crystal	symmetry	system	functional	remark	surface energy σ [J m-2]
orthorhombic InNbHf2	Cmcm, No. 63	(001) surface plane	r2SCAN+rVV10	-	2.09
trigonal NiMgSb2	P-3m1, No. 164	(01-12) surface plane, nonmagnetic calculation	r2SCAN	-	0.56
monoclinic Rh5Y8C12	C2/m, No. 12	(310) surface plane	r2SCAN	-	1.68
triclinic Nb3ScNa6Si6O24	P1, No. 1	(10-1) surface plane	r2SCAN	-	1.02
triclinic TiPb4O10	P-1, No. 2	(100) surface plane	r2SCAN	-	0.94
trigonal ordered Mg0.125Cd0.875O	P3m1, No. 156	(21-30) surface plane	r2SCAN	-	0.99
TmGaS3	Ama2	(010) surface	r2SCAN+rVV10	-	0.09
rhombohedral Cu5Ge	R32, No. 155	(01-12) surface plane	PBEsol	-	1.55
La2AlGe2	Immm	(010) surface	r2SCAN+rVV10	-	1.04
orthorhombic AuLa	Pnma, No. 62	(210) surface plane	r2SCAN	-	0.82
tetragonal YCa8	I4/mmm, No. 139	(411) surface plane	r2SCAN	-	0.54
hexagonal Hf4AlN3	P6_3/mmc, No. 194	(10-12) surface plane	r2SCAN	-	2.10
tetragonal RuZn12Cd3Se16	I-42m, No. 121	(101) surface plane	r2SCAN	-	0.39
orthorhombic cesium thiocyanate	Pnma, No. 62	(011) surface plane	r2SCAN+rVV10	-	0.24
Mg3IrO6	R3	(10-17) surface	r2SCAN	may be polar	1.32
rhombohedral FeCuO3	R-3, No. 148	(2-1-13) surface plane	r2SCAN+U+rVV10	-	1.68
tetragonal Nb2BaK2O7	I4/mmm, No. 139	(001) surface plane	r2SCAN	-	0.23
tetragonal CdRh2Lu3	P4/mmm, No. 123	(110) surface plane	r2SCAN+rVV10	-	1.54
orthorhombic Cu5Pd5La2	Cmmm, No. 65	(010) surface plane	r2SCAN	-	1.51
Ta4MoAs4	I4/m	(210) surface	PBEsol	-	1.47
B2 AlSc	Pm-3m, No. 221	(100) surface plane	r2SCAN+rVV10	-	1.76
tetragonal Bi2SnGa4Te	I-42m, No. 121	(112) surface plane	r2SCAN+rVV10	-	0.57
NaBa7W8O32	I-4	(103) surface	r2SCAN	-	0.47
Cd5TeSe4	P3m1	(11-21) surface	r2SCAN+rVV10	-	0.45